Relaxed structures from a DFT study of the etch step (*Ge)SiHF2 + HF(g) + H2O(g) → *GeH + H2O(g) + SiHF3(g) (HF breaking the last Si-Ge back bond, with H2O as the proton's relay) on Ge(111), with one H on each top Ge atom

They can include metastable forms, forms that only their symmetry keeps from distorting, and reference structures, such as a clean host or a free molecule. Many lattices were held, and may come from another functional. Learned potentials proposed many of the starting structures, and made any amorphous part.

A slab (3 F, 54 Ge, 21 H, 1 O and 1 Si atoms), relaxed in r2SCAN+rVV10 with the first 27 atoms held:
80
Lattice="11.9997 0 0 -5.9999 10.3921 0 0 0 27.5" pbc="T T F"
H 0 0 6
H 4 0 6
H 8 0 6
H -2 3.464 6
H 2 3.464 6
H 6 3.464 6
H -4 6.928 6
H 0 6.928 6
H 4 6.928 6
Ge 0 0 7.541
Ge 4 0 7.541
Ge 8 0 7.541
Ge -2 3.464 7.541
Ge 2 3.464 7.541
Ge 6 3.464 7.541
Ge -4 6.928 7.541
Ge 0 6.928 7.541
Ge 4 6.928 7.541
Ge 0 2.309 8.358
Ge 4 2.309 8.358
Ge 8 2.309 8.358
Ge -2 5.773 8.358
Ge 2 5.773 8.358
Ge 6 5.773 8.358
Ge -4 9.237 8.358
Ge 0 9.237 8.358
Ge 4 9.237 8.358
Ge 0.001 2.307 10.792
Ge 3.998 2.315 10.798
Ge 8.002 2.315 10.796
Ge -2.006 5.767 10.797
Ge 2.005 5.767 10.797
Ge 6.002 5.77 10.81
Ge -4.008 9.233 10.798
Ge 0 9.236 10.778
Ge 4.009 9.234 10.798
Ge 6.002 1.15 11.587
Ge 2.001 1.152 11.61
Ge 10.002 1.153 11.608
Ge 0.001 4.616 11.608
Ge 4.004 4.619 11.649
Ge -1.996 8.082 11.586
Ge 2 8.082 11.586
Ge 8 4.617 11.652
Ge 6 8.075 11.65
Ge 6.002 1.15 14.015
Ge -1.995 8.086 14.014
Ge 2.003 8.08 14.017
Ge 2.003 1.152 14.053
Ge 10.002 1.154 14.05
Ge 0 4.614 14.05
Ge 4.007 4.608 14.109
Ge 7.999 4.619 14.109
Ge 6.015 8.08 14.109
Ge 0.001 6.931 14.811
Ge -1.987 10.386 14.815
Ge 1.997 10.388 14.814
Ge 0.002 0.008 14.857
Ge 6.008 3.426 14.869
Ge -1.991 3.457 14.855
Ge 1.993 3.456 14.857
Ge -3.959 6.94 14.869
Ge 3.989 6.935 14.868
H 0.002 0.032 16.407
H 6.005 3.26 16.404
H -1.961 3.44 16.406
H 1.971 3.441 16.407
H -0.004 6.934 16.363
H -3.821 7.022 16.403
H -1.969 10.377 16.366
H 1.99 10.39 16.366
F 6.054 5.757 16.894
Si 3.583 7.148 17.196
H 2.329 7.881 17.486
H 6.065 5.52 17.838
F 3.405 5.731 17.946
F 4.717 7.905 18.032
H 4.857 5.176 19.282
O 5.822 5.252 19.327
H 5.981 6.09 19.776

A slab (3 F, 54 Ge, 21 H, 1 O and 1 Si atoms), relaxed in r2SCAN+rVV10 with the first 27 atoms held:
80
Lattice="11.9997 0 0 -5.9999 10.3921 0 0 0 27.5" pbc="T T F"
H 0 0 6
H 4 0 6
H 8 0 6
H -2 3.464 6
H 2 3.464 6
H 6 3.464 6
H -4 6.928 6
H 0 6.928 6
H 4 6.928 6
Ge 0 0 7.541
Ge 4 0 7.541
Ge 8 0 7.541
Ge -2 3.464 7.541
Ge 2 3.464 7.541
Ge 6 3.464 7.541
Ge -4 6.928 7.541
Ge 0 6.928 7.541
Ge 4 6.928 7.541
Ge 0 2.309 8.358
Ge 4 2.309 8.358
Ge 8 2.309 8.358
Ge -2 5.773 8.358
Ge 2 5.773 8.358
Ge 6 5.773 8.358
Ge -4 9.237 8.358
Ge 0 9.237 8.358
Ge 4 9.237 8.358
Ge -0.004 2.312 10.795
Ge 4.002 2.309 10.792
Ge 8.003 2.312 10.8
Ge -2.005 5.773 10.796
Ge 1.999 5.775 10.795
Ge 6.003 5.773 10.796
Ge -4 9.241 10.792
Ge -0.001 9.242 10.792
Ge 4 9.242 10.796
Ge 2.001 1.158 11.606
Ge 6.004 1.156 11.613
Ge 10.002 1.155 11.629
Ge -0.001 4.621 11.611
Ge 4.002 4.617 11.605
Ge 8 4.619 11.632
Ge -1.999 8.084 11.605
Ge 1.999 8.086 11.607
Ge 6.003 8.084 11.607
Ge 2.002 1.157 14.046
Ge 4 4.618 14.045
Ge -2.001 8.088 14.045
Ge 1.994 8.091 14.049
Ge 5.992 8.084 14.049
Ge 6.002 1.16 14.056
Ge 10 1.156 14.077
Ge -0.002 4.622 14.054
Ge 7.996 4.618 14.081
Ge 0.01 0 14.845
Ge 4.002 0.003 14.834
Ge 2.001 3.466 14.834
Ge -3.999 6.937 14.837
Ge -0.002 6.931 14.838
Ge 3.986 6.925 14.836
Ge 7.998 0.002 14.858
Ge -1.996 3.467 14.856
Ge 5.994 3.464 14.859
H 0.044 0.003 16.395
H 5.982 3.447 16.407
H -1.98 3.468 16.405
H 2.009 3.463 16.385
H 0.003 6.934 16.388
H -3.965 6.965 16.39
H -2.003 10.388 16.385
H 1.991 10.381 16.406
Si 4.169 6.934 17.199
F 5.556 6.184 17.482
F 4.368 8.465 17.611
H 3.078 6.318 17.969
H 7.134 7.503 18.542
H 6.614 8.908 18.833
O 6.902 8.097 19.268
H 5.547 7.428 19.82
F 4.699 7.011 19.977

A slab (3 F, 54 Ge, 21 H, 1 O and 1 Si atoms), relaxed in r2SCAN+rVV10 with the first 27 atoms held:
80
Lattice="11.9997 0 0 -5.9999 10.3921 0 0 0 27.5" pbc="T T F"
H 0 0 6
H 4 0 6
H 8 0 6
H -2 3.464 6
H 2 3.464 6
H 6 3.464 6
H -4 6.928 6
H 0 6.928 6
H 4 6.928 6
Ge 0 0 7.541
Ge 4 0 7.541
Ge 8 0 7.541
Ge -2 3.464 7.541
Ge 2 3.464 7.541
Ge 6 3.464 7.541
Ge -4 6.928 7.541
Ge 0 6.928 7.541
Ge 4 6.928 7.541
Ge 0 2.309 8.358
Ge 4 2.309 8.358
Ge 8 2.309 8.358
Ge -2 5.773 8.358
Ge 2 5.773 8.358
Ge 6 5.773 8.358
Ge -4 9.237 8.358
Ge 0 9.237 8.358
Ge 4 9.237 8.358
Ge -0.002 2.316 10.796
Ge 3.995 2.316 10.797
Ge 8.005 2.303 10.793
Ge -1.99 5.771 10.794
Ge 2.001 5.773 10.8
Ge 5.995 5.779 10.798
Ge -4.004 9.239 10.792
Ge 0.007 9.23 10.79
Ge 4 9.232 10.797
Ge 1.998 1.155 11.607
Ge 5.998 1.15 11.59
Ge 10.006 1.15 11.614
Ge 0.005 4.62 11.638
Ge 4.002 4.622 11.635
Ge 8.002 4.618 11.593
Ge -2 8.083 11.595
Ge 2.003 8.078 11.628
Ge 6.002 8.085 11.625
Ge 6.007 1.116 14.028
Ge 1.993 1.171 14.047
Ge 8.016 4.622 14.037
Ge -1.978 8.089 14.032
Ge 10.003 1.151 14.058
Ge 0.005 4.633 14.088
Ge 3.973 4.672 14.087
Ge 2.021 8.055 14.072
Ge 5.957 8.089 14.069
Ge 5.993 3.447 14.746
Ge 3.989 0.003 14.823
Ge -1.995 3.46 14.844
Ge -4.002 6.952 14.781
Ge 2.01 10.374 14.838
Ge 0.008 0.006 14.855
Ge 2.003 3.467 14.869
Ge 0.001 6.943 14.868
Ge 4.003 6.951 14.974
H 6.049 3.351 16.329
H 0.012 0.017 16.402
H 7.993 0.008 16.388
H 2.007 3.433 16.415
H 9.967 3.465 16.396
H -3.932 6.947 16.352
H -0.054 6.967 16.41
H -1.988 10.39 16.374
H 6.732 4.425 17.152
H 7.145 5.966 17.333
F 2.427 6.231 17.289
Si 3.922 6.95 17.389
F 5.562 7.452 17.388
O 6.824 5.163 17.821
H 5.835 5.387 18.101
H 3.492 8.078 18.238
F 4.475 5.584 18.255

A slab (3 F, 54 Ge, 21 H, 1 O and 1 Si atoms), relaxed in r2SCAN+rVV10 with the first 27 atoms held:
80
Lattice="11.9997 0 0 -5.9999 10.3921 0 0 0 27.5" pbc="T T F"
H 0 0 6
H 4 0 6
H 8 0 6
H -2 3.464 6
H 2 3.464 6
H 6 3.464 6
H -4 6.928 6
H 0 6.928 6
H 4 6.928 6
Ge 0 0 7.541
Ge 4 0 7.541
Ge 8 0 7.541
Ge -2 3.464 7.541
Ge 2 3.464 7.541
Ge 6 3.464 7.541
Ge -4 6.928 7.541
Ge 0 6.928 7.541
Ge 4 6.928 7.541
Ge 0 2.309 8.358
Ge 4 2.309 8.358
Ge 8 2.309 8.358
Ge -2 5.773 8.358
Ge 2 5.773 8.358
Ge 6 5.773 8.358
Ge -4 9.237 8.358
Ge 0 9.237 8.358
Ge 4 9.237 8.358
Ge 0.004 2.316 10.797
Ge 4.005 2.315 10.794
Ge 8.004 2.313 10.794
Ge -1.989 5.775 10.797
Ge 2.001 5.775 10.798
Ge 6.005 5.779 10.794
Ge -3.995 9.242 10.791
Ge 0.004 9.237 10.794
Ge 4.003 9.24 10.796
Ge 2.007 1.158 11.604
Ge 6.006 1.155 11.607
Ge 10.005 1.158 11.613
Ge 0.008 4.621 11.636
Ge 4.006 4.624 11.614
Ge 8.007 4.624 11.608
Ge -1.995 8.084 11.613
Ge 2.004 8.084 11.617
Ge 6.009 8.088 11.609
Ge 2.008 1.158 14.043
Ge 6.008 8.09 14.048
Ge 6.009 1.151 14.05
Ge 10.009 1.164 14.056
Ge 0.014 4.622 14.086
Ge 4.003 4.631 14.058
Ge 8.015 4.634 14.051
Ge -1.99 8.084 14.057
Ge 2.011 8.088 14.06
Ge 0.011 0.005 14.836
Ge 4.005 0.003 14.834
Ge 8.013 0.006 14.846
Ge 6.013 3.468 14.812
Ge -3.994 6.939 14.85
Ge 4.015 6.941 14.834
Ge -1.994 3.471 14.854
Ge 2.016 3.455 14.852
Ge 0.012 6.938 14.857
H 0.02 0.003 16.386
H 4.005 0.012 16.385
H 8.01 0.005 16.397
H 2.029 3.402 16.397
H 6.024 3.448 16.372
H 9.986 3.464 16.405
H -3.996 6.929 16.399
H 0.002 6.956 16.408
H 4.045 6.959 16.367
H 5.281 4.958 17.529
F 2.199 5.559 17.902
O 5.16 5.592 18.247
F 3.174 7.819 18.669
H 5.429 5.114 19.038
Si 2.397 6.532 19.124
H 1.085 6.92 19.632
F 3.187 5.801 20.273

A slab (3 F, 54 Ge, 21 H, 1 O and 1 Si atoms), relaxed in r2SCAN+rVV10 with the first 27 atoms held:
80
Lattice="11.9997 0 0 -5.9999 10.3921 0 0 0 27.5" pbc="T T F"
H 0 0 6
H 4 0 6
H 8 0 6
H -2 3.464 6
H 2 3.464 6
H 6 3.464 6
H -4 6.928 6
H 0 6.928 6
H 4 6.928 6
Ge 0 0 7.541
Ge 4 0 7.541
Ge 8 0 7.541
Ge -2 3.464 7.541
Ge 2 3.464 7.541
Ge 6 3.464 7.541
Ge -4 6.928 7.541
Ge 0 6.928 7.541
Ge 4 6.928 7.541
Ge 0 2.309 8.358
Ge 4 2.309 8.358
Ge 8 2.309 8.358
Ge -2 5.773 8.358
Ge 2 5.773 8.358
Ge 6 5.773 8.358
Ge -4 9.237 8.358
Ge 0 9.237 8.358
Ge 4 9.237 8.358
Ge -0.004 2.304 10.796
Ge 3.996 2.316 10.794
Ge 8.006 2.304 10.793
Ge -1.998 5.769 10.791
Ge 2.008 5.768 10.801
Ge 5.994 5.77 10.8
Ge -4.001 9.235 10.794
Ge 0.001 9.23 10.786
Ge 4 9.241 10.798
Ge 5.998 1.148 11.575
Ge 2.001 1.153 11.606
Ge 10.002 1.151 11.64
Ge 0.003 4.614 11.61
Ge 8.002 4.616 11.601
Ge -1.999 8.078 11.604
Ge 2.002 8.079 11.611
Ge 6 8.08 11.613
Ge 4.004 4.618 11.654
Ge 5.997 1.13 13.995
Ge 2 1.152 14.045
Ge 8.007 4.612 14.041
Ge -1.995 8.077 14.046
Ge 10.001 1.148 14.091
Ge 0.011 4.614 14.053
Ge 4.009 4.613 14.117
Ge 2.01 8.084 14.054
Ge 5.992 8.087 14.058
Ge 7.98 0.004 14.838
Ge 6.025 3.418 14.807
Ge -1.993 3.468 14.845
Ge 0.008 6.924 14.833
Ge 8 6.923 14.825
Ge -1.996 10.389 14.819
Ge 0.014 0 14.863
Ge 2.001 3.452 14.862
Ge 4.003 6.927 14.894
H 6.107 3.286 16.346
H 0.064 0.005 16.408
H 4.032 0.007 16.369
H 7.885 0.053 16.378
H 1.97 3.432 16.408
H -2.009 3.493 16.399
H -3.976 6.912 16.381
H 0.008 6.924 16.385
Si 4.022 7.403 17.225
F 3.817 8.996 17.256
F 4.369 4.81 17.51
H 7.343 4.402 17.863
H 5.271 4.745 17.875
F 5.495 7.257 17.856
H 3.01 6.865 18.145
H 6.866 5.801 18.3
O 6.703 4.856 18.424

A slab (3 F, 54 Ge, 21 H, 1 O and 1 Si atoms), relaxed in r2SCAN+rVV10 with the first 27 atoms held:
80
Lattice="11.9997 0 0 -5.9999 10.3921 0 0 0 27.5" pbc="T T F"
H 0 0 6
H 4 0 6
H 8 0 6
H -2 3.464 6
H 2 3.464 6
H 6 3.464 6
H -4 6.928 6
H 0 6.928 6
H 4 6.928 6
Ge 0 0 7.541
Ge 4 0 7.541
Ge 8 0 7.541
Ge -2 3.464 7.541
Ge 2 3.464 7.541
Ge 6 3.464 7.541
Ge -4 6.928 7.541
Ge 0 6.928 7.541
Ge 4 6.928 7.541
Ge 0 2.309 8.358
Ge 4 2.309 8.358
Ge 8 2.309 8.358
Ge -2 5.773 8.358
Ge 2 5.773 8.358
Ge 6 5.773 8.358
Ge -4 9.237 8.358
Ge 0 9.237 8.358
Ge 4 9.237 8.358
Ge 0 2.316 10.798
Ge 4 2.306 10.793
Ge 8.001 2.307 10.794
Ge -1.994 5.767 10.799
Ge 1.991 5.768 10.798
Ge 6.001 5.77 10.793
Ge -4 9.233 10.793
Ge -0.004 9.236 10.793
Ge 4.001 9.236 10.793
Ge 1.999 1.15 11.604
Ge 6.002 1.152 11.611
Ge 10.004 1.153 11.61
Ge 4 4.617 11.603
Ge 8.002 4.617 11.612
Ge -2 8.077 11.612
Ge 2 8.081 11.6
Ge 6 8.078 11.611
Ge 0.001 4.618 11.653
Ge 2.004 1.147 14.042
Ge 4.003 4.605 14.044
Ge 1.991 8.083 14.039
Ge 6.005 1.152 14.054
Ge 10.007 1.16 14.05
Ge -0.001 4.618 14.111
Ge 8.009 4.615 14.054
Ge -1.996 8.077 14.053
Ge 6.013 8.083 14.056
Ge 0.005 0.001 14.843
Ge 2.012 3.448 14.842
Ge 6.01 3.463 14.839
Ge 4 6.923 14.817
Ge -1.995 10.387 14.832
Ge 2.013 10.39 14.832
Ge 9.995 3.456 14.869
Ge -3.992 6.92 14.851
Ge 0.004 6.937 14.865
H 0.011 0.004 16.393
H 4.002 0 16.384
H 2.085 3.406 16.386
H 9.959 3.429 16.412
H 6.001 3.463 16.39
H -3.992 6.92 16.4
H 0.014 6.996 16.408
H 2.018 10.379 16.384
Si 3.937 6.967 17.187
F 0.048 4.687 17.637
F 4.018 5.464 17.771
H 2.741 7.573 17.812
F 5.218 7.705 17.78
H 0.765 4.397 18.205
H 2.8 4.35 18.701
H 2.155 2.995 19.039
O 2.009 3.946 19.089

A slab (3 F, 54 Ge, 21 H, 1 O and 1 Si atoms), relaxed in r2SCAN+rVV10 with the first 27 atoms held:
80
Lattice="11.9997 0 0 -5.9999 10.3921 0 0 0 27.5" pbc="T T F"
H 0 0 6
H 4 0 6
H 8 0 6
H -2 3.464 6
H 2 3.464 6
H 6 3.464 6
H -4 6.928 6
H 0 6.928 6
H 4 6.928 6
Ge 0 0 7.541
Ge 4 0 7.541
Ge 8 0 7.541
Ge -2 3.464 7.541
Ge 2 3.464 7.541
Ge 6 3.464 7.541
Ge -4 6.928 7.541
Ge 0 6.928 7.541
Ge 4 6.928 7.541
Ge 0 2.309 8.358
Ge 4 2.309 8.358
Ge 8 2.309 8.358
Ge -2 5.773 8.358
Ge 2 5.773 8.358
Ge 6 5.773 8.358
Ge -4 9.237 8.358
Ge 0 9.237 8.358
Ge 4 9.237 8.358
Ge 0 2.314 10.795
Ge 4.003 2.319 10.797
Ge 8 2.308 10.792
Ge -1.996 5.769 10.796
Ge 2.003 5.775 10.808
Ge 5.993 5.771 10.799
Ge -4.003 9.235 10.78
Ge 0.008 9.235 10.796
Ge 3.996 9.232 10.797
Ge 2.004 1.149 11.584
Ge 6.002 1.154 11.609
Ge 10.001 1.152 11.605
Ge 0.004 4.619 11.636
Ge 8 4.616 11.606
Ge -2.002 8.085 11.585
Ge 2.004 8.08 11.646
Ge 6.003 8.083 11.605
Ge 3.999 4.622 11.651
Ge 2.004 1.142 14.009
Ge 10.009 1.14 14.047
Ge 7.994 4.623 14.05
Ge -2.009 8.089 14.011
Ge 5.993 8.076 14.045
Ge 6.002 1.155 14.051
Ge 0.016 4.623 14.09
Ge 4 4.622 14.108
Ge 2.008 8.08 14.102
Ge 2.009 3.421 14.85
Ge 9.999 3.456 14.813
Ge -3.993 6.934 14.824
Ge -0.026 6.951 14.838
Ge -5.982 10.387 14.824
Ge -2.001 10.388 14.818
Ge 8.003 0.008 14.854
Ge 6.01 3.457 14.859
Ge 4.013 6.933 14.909
H 0.033 0.033 16.371
H 8.015 0.03 16.405
H 1.998 3.265 16.388
H 6.044 3.438 16.406
H 9.987 3.432 16.38
H -3.956 6.927 16.373
H -0.147 7.033 16.38
H -2.016 10.375 16.369
F 2.019 5.742 16.997
Si 4.304 7.054 17.274
H -0.447 4.089 17.397
H 1.251 5.319 17.422
F 5.636 7.922 17.487
F 4.671 5.625 17.872
O 0.001 4.678 18.023
H 3.279 7.714 18.099
H -0.647 5.365 18.219

A slab (3 F, 54 Ge, 21 H, 1 O and 1 Si atoms), relaxed in r2SCAN+rVV10 with the first 27 atoms held:
80
Lattice="11.9997 0 0 -5.9999 10.3921 0 0 0 27.5" pbc="T T F"
H 0 0 6
H 4 0 6
H 8 0 6
H -2 3.464 6
H 2 3.464 6
H 6 3.464 6
H -4 6.928 6
H 0 6.928 6
H 4 6.928 6
Ge 0 0 7.541
Ge 4 0 7.541
Ge 8 0 7.541
Ge -2 3.464 7.541
Ge 2 3.464 7.541
Ge 6 3.464 7.541
Ge -4 6.928 7.541
Ge 0 6.928 7.541
Ge 4 6.928 7.541
Ge 0 2.309 8.358
Ge 4 2.309 8.358
Ge 8 2.309 8.358
Ge -2 5.773 8.358
Ge 2 5.773 8.358
Ge 6 5.773 8.358
Ge -4 9.237 8.358
Ge 0 9.237 8.358
Ge 4 9.237 8.358
Ge 0.001 2.31 10.791
Ge 4.009 2.315 10.796
Ge 8.002 2.309 10.793
Ge -1.998 5.767 10.796
Ge 2.005 5.768 10.805
Ge 5.996 5.769 10.801
Ge -3.995 9.226 10.782
Ge 0.011 9.229 10.799
Ge 4 9.232 10.797
Ge 2.008 1.143 11.567
Ge 6.006 1.149 11.608
Ge 10.002 1.152 11.606
Ge 0.003 4.617 11.623
Ge 7.999 4.615 11.617
Ge -1.994 8.078 11.606
Ge 2.009 8.073 11.639
Ge 6.006 8.081 11.608
Ge 4.002 4.619 11.654
Ge 2.008 1.134 13.986
Ge 10.012 1.152 14.045
Ge -1.989 8.068 14.047
Ge 6.006 8.081 14.048
Ge 6.01 1.144 14.051
Ge 0.001 4.614 14.069
Ge 4.004 4.615 14.117
Ge 8.006 4.616 14.062
Ge 2.012 8.07 14.093
Ge 0.021 0.006 14.817
Ge 1.991 3.416 14.81
Ge 10.003 3.454 14.847
Ge -3.993 6.927 14.843
Ge -2.001 10.384 14.811
Ge 2.016 10.39 14.845
Ge 6.016 3.447 14.858
Ge 0.004 6.92 14.864
Ge 4.022 6.934 14.906
H 1.928 3.241 16.345
H 3.975 0.017 16.365
H 8.022 0.017 16.397
H 0.062 0.074 16.36
H 6.032 3.421 16.412
H 10.004 3.443 16.397
H -3.983 6.92 16.391
H -0.04 6.936 16.409
F 2.191 5.615 17.282
Si 4.298 7.181 17.262
F 5.552 8.165 17.436
H 2.505 4.843 17.793
F 4.85 5.827 17.938
H 3.192 2.905 18.12
H 3.24 7.769 18.096
H 4.116 4.065 18.546
O 3.204 3.745 18.594
